DFT results

Ru (P63/mmc), substitutional Al-P pair (both on Ru sites), 96-site cell, d_pair = 2.90 Å, site-to-site distance 2.65 Å, 2 host neighbors in common; RPBE on rescaled r²SCAN geometries (remark: the same calculation in r2SCAN missed its lab check on indium's pairs in Cu and Ag; the interaction reaches far, so further shells and periodic images may matter); binding energy E_b (positive values indicate an attractive interaction): 0.134 eV
Cu (Fm-3m), substitutional Ni-Cl pair (both on Cu sites), 108-site cell, d_pair = 4.41 Å, site-to-site distance 4.37 Å, 2 host neighbors in common; RPBE on rescaled r²SCAN geometries (remark: the same calculation in r2SCAN missed its lab check on indium's pairs in Cu and Ag); binding energy E_b (positive values indicate an attractive interaction): 0.009 eV
Mo (Im-3m), pair of off-center substitutional F atoms on Mo sites, 108-site supercell, F pair at 2.32 Å on lattice sites 2.73 Å apart, no neighbours of the host in common, 4 Mo neighbours per F; r2SCAN (remark: this method missed its lab check on indium's pairs in Cu and Ag; may include binding to the vacancy beside F; the interaction reaches far, so further shells and periodic images may matter); binding energy E_b (positive values indicate an attractive interaction): 2.121 eV